DFT results

PBEsol run on tetragonal BaAlGeF (space group P4/nmm), after r2SCAN structural relaxation finished: average Fermi velocity = 4.94 ×10⁵ m/s
r²SCAN+SOC run on tetragonal CaAu4Cd2 (space group I4/mmm), after r2SCAN structural relaxation finished: average Fermi velocity = 9.61 ×10⁵ m/s
r²SCAN+SOC run on L12 TiPt3 (space group Pm-3m), r2SCAN structure finished: average Fermi velocity = 4.10 ×10⁵ m/s
LAK run on B2 ruthenium aluminide, after r2SCAN structural relaxation finished: average Fermi velocity = 7.35 ×10⁵ m/s
LAK run on hexagonal dinickel phosphide, after r2SCAN structural relaxation finished: average Fermi velocity = 3.56 ×10⁵ m/s
r²SCAN+SOC run on L21 LuAu2In, after r2SCAN structural relaxation finished: average Fermi velocity = 10.1 ×10⁵ m/s
r²SCAN+SOC run on L21 ScNi2Ga, after r2SCAN structural relaxation finished: average Fermi velocity = 5.12 ×10⁵ m/s
PBEsol run on monoclinic Ba3Cd2Sb4 (space group C2/m), r2SCAN-relaxed structure, b < c < a (remark: without dispersion, so weakly bound layers or chains may lie too far apart) finished: average Fermi velocity = 4.45 ×10⁵ m/s
r2SCAN run on Ca3Ga5 (space group Cmcm), r2SCAN structure, axes a < b < c finished: average Fermi velocity = 5.64 ×10⁵ m/s
LAK run on β-PdBi2, after r2SCAN structural relaxation (remark: without dispersion, so weakly bound layers or chains may lie too far apart; the lattice has imaginary phonons at 295 K in one or more functionals) finished: average Fermi velocity = 10.1 ×10⁵ m/s
LAK run on cubic Os3Sn7 (space group Im-3m), after r2SCAN structural relaxation finished: average Fermi velocity = 3.10 ×10⁵ m/s
HSE06 run on L12 YPd3 (space group Pm-3m), after r2SCAN structural relaxation finished: average Fermi velocity = 8.89 ×10⁵ m/s